DFT results

Calculations on ScCu$_2$GaO$_4$ (space group #12) with DFT (PBEsol) yield a static dielectric constant κ of 12.7.

With PW91, we obtain for NaLiV2Se4 (space group P2/m) (remark: doubtful: it includes the strain energy of another functional's geometry) an E$_f$ of -0.99 eV per atom.

Calculations on Mg3ZnO4 (space group Cmmm) (+1.2% biaxial strain in the (001) plane) with HSE06+D3(BJ)-ATM yield a calculated direct band gap of 5.173 eV.

Calculations on Pt$_5$CoSi$_2$Ge (space group #6) with MACE-MPA-0 (machine-learned potential) (remark: without LO-TO splitting) yield a highest Γ-point phonon frequency of 359 cm^-1.

Calculations on Ba2OS (space group R-3m) with DFT (PBEsol) (remark: without LO-TO splitting) yield a highest Γ-point phonon frequency of 290 cm^-1.

With PET-OMat-S (machine-learned potential), we obtain for Hf$_2$Zr$_3$C$_5$ (space group #166) (remark: without LO-TO splitting) a highest Γ-point phonon frequency of 664 cm^-1.

Calculations on Na$_7$LiB$_4$O$_{10}$ (space group #1) ((001) plane strained biaxially by +1%) with DFT (PBE) yield a mean atomic volume of 11.7 Å3/atom.

Calculations on HfZrN$_2$ (space group #156) (pressure: 12 GPa) with MACE-MPA-0 (machine-learned potential) yield a mean atomic volume of 11.4 Å3/atom.